DFT results

According to optPBE-vdW, a (001) film of Pd2Au5Ag2 (about 8 Å thick (on the ordered crystal's own axes)) (remark: doubtful) has a density of states within about 0.2 eV of the Fermi level of 0.255 states/eV per atom.
At the HISS level, a (001) film of MnGaSn (about 12 Å thick, with Ge for the outermost Sn) shows a density of states within about 0.2 eV of the Fermi level of 0.235 states/eV per atom, a spin polarisation near the Fermi level of -4.92 % and a largest spin moment on one atom of 3.997 μB.
At the LDA level, a 2D sheet of Ti$_3$Se$_2$ [I4/mmm, tetragonal] (2 ML) shows a density of states within about 0.2 eV of the Fermi level of 0.486 states/eV per atom.
According to HSE06, RhCo [P-3m1] has a density of states within about 0.2 eV of the Fermi level of 0.511 states/eV per atom, a spin polarisation near the Fermi level of -20.25 % and a largest spin moment on one atom of 2.203 μB.
At the PBEsol level, a film with its surfaces parallel to the (110) planes of MnFeAl$_2$ (slab thickness of about 8 Å) shows a density of states within about 0.2 eV of the Fermi level of 0.682 states/eV per atom, a spin polarisation near the Fermi level of -38.53 % and a largest spin moment on one atom of 2.839 μB.
At the r2SCAN+rVV10 level, the (11$\bar{2}$0) face of PdNi$_3$GeSi [P3m1, trigonal] (7.9 Å thick layer) shows a density of states within about 0.2 eV of the Fermi level of 0.592 states/eV per atom.
At the r2SCAN+D3(BJ) level, the (10$\bar{1}$0) face of Sc$_3$PdAl$_3$Si$_2$ [P$\bar{6}$2m, hexagonal] (17.1 Å thick layer) shows a density of states within about 0.2 eV of the Fermi level of 0.351 states/eV per atom.
At the HSE06 level, a film with its surfaces parallel to the (10$\bar{1}$0) planes of Ti$_2$Rh$_3$Cu (roughly 7 Å in thickness, a {211} face of the cubic parent, outermost copper substituted with silver) shows a density of states within about 0.2 eV of the Fermi level of 0.544 states/eV per atom.
According to r²SCAN, the (10$\bar{1}$0) face of Mg$_3$La$_3$Au$_2$In [P$\bar{6}$2m, hexagonal] (13.1 Å thick layer) has a density of states within about 0.2 eV of the Fermi level of 0.746 states/eV per atom.
According to PBEsol, the (110) face of SrSn$_4$ [Cmcm, orthorhombic] (9.1 Å thick layer) has a density of states within about 0.2 eV of the Fermi level of 0.437 states/eV per atom.
According to SOGGA, WTi$_2$SiC$_4$ [P3m1, trigonal] has a density of states within about 0.2 eV of the Fermi level of 0.332 states/eV per atom.
According to HSE06, the (311) face of bcc tantalum (5.4 Å thick layer) has a density of states within about 0.2 eV of the Fermi level of 0.804 states/eV per atom.
At the HSE03 level, the (111) face of Ti$_3$In [Pm$\bar{3}$m, cubic] (7.1 Å thick layer) shows a density of states within about 0.2 eV of the Fermi level of 1.410 states/eV per atom.
At the HISS level, the (001) surface of TiCoP [Pnma] (10.2 Å film) shows a density of states within about 0.2 eV of the Fermi level of 0.185 states/eV per atom.
At the PBEsol level, a film with its surfaces parallel to the (001) planes of Nb$_2$Co$_7$ (roughly 12 Å in thickness, outermost Co sites occupied by Cu) shows a density of states within about 0.2 eV of the Fermi level of 1.164 states/eV per atom, a spin polarisation near the Fermi level of -38.11 % and a largest spin moment on one atom of 0.938 μB.
According to LDA, a (0001) film of Sc4Ir2Si (about 15 Å thick (on the ordered crystal's own axes), with Y for the outermost Sc) has a density of states within about 0.2 eV of the Fermi level of 0.504 states/eV per atom.
According to PBEsol, HfTiAuN [Cmcm, orthorhombic] has a density of states within about 0.2 eV of the Fermi level of 0.316 states/eV per atom.
At the optB88-vdW level, the (110) face of TiTaMoRh [F$\bar{4}$3m, cubic] (11.1 Å thick layer) shows a density of states within about 0.2 eV of the Fermi level of 0.666 states/eV per atom.
According to HISS, the (001) face of SrPtIn [P2$_1$3, cubic] (7.0 Å thick layer) has a density of states within about 0.2 eV of the Fermi level of 0.371 states/eV per atom.
At the LDA level, the (010) face of In$_3$Ga$_2$Te$_5$ [C2/m, monoclinic] (8.5 Å thick layer) shows a density of states within about 0.2 eV of the Fermi level of 0.360 states/eV per atom.
At the r2SCAN+rVV10 level, the (010) surface of TiCoAs [Pnma] (3.7 Å film) shows a density of states within about 0.2 eV of the Fermi level of 1.043 states/eV per atom.
According to HISS, the (11-20) surface of Zr3NbC2N2 [P-6m2] (6.3 Å film) has a density of states within about 0.2 eV of the Fermi level of 0.415 states/eV per atom.
According to HSE06, the (11$\bar{2}$0) face of WCr$_3$Al$_2$C$_2$ [P3m1, trigonal] (5.7 Å thick layer) has a density of states within about 0.2 eV of the Fermi level of 0.215 states/eV per atom, a spin polarisation near the Fermi level of -7.92 % and a largest spin moment on one atom of 2.645 μB.
According to PBEsol, the (001) surface of CoAl12 [Im-3] (3.7 Å film) (remark: doubtful: the k-mesh, or the interpolation on it, may be too coarse) has a density of states within about 0.2 eV of the Fermi level of 0.550 states/eV per atom.
At the r²SCAN level, Ti2Rh [Cmcm] shows a density of states within about 0.2 eV of the Fermi level of 0.832 states/eV per atom.
At the HSE06 level, Ru$_3$CoNiAl$_5$ [P4mm, tetragonal] shows a density of states within about 0.2 eV of the Fermi level of 0.312 states/eV per atom.
At the r²SCAN level, the (100) face of TaRuRhGa [I$\bar{4}$m2, tetragonal] (8.2 Å thick layer) shows a density of states within about 0.2 eV of the Fermi level of 0.689 states/eV per atom.
At the r²SCAN level, RhPdZnGa [P4mm, tetragonal] shows a density of states within about 0.2 eV of the Fermi level of 0.311 states/eV per atom and a mean Fermi velocity of 6.138 10⁵ m/s.
At the r²SCAN level, a 2D sheet of TiSnSSe$_3$ [Pm, monoclinic] (2 ML) shows a density of states within about 0.2 eV of the Fermi level of 0.188 states/eV per atom.
At the r²SCAN level, Zr4CoNi [I422] shows a density of states within about 0.2 eV of the Fermi level of 1.134 states/eV per atom.
According to r²SCAN, the (110) surface of Ta2NbMo3 [P4/mmm] (9.0 Å film) has a density of states within about 0.2 eV of the Fermi level of 0.822 states/eV per atom.
According to r2SCAN+SOC, Mo6Ag [Fmmm] has a density of states within about 0.2 eV of the Fermi level of 0.579 states/eV per atom.